In2GaP2As in I4mm / OFR2 / formation energy: -0.05 eV per atom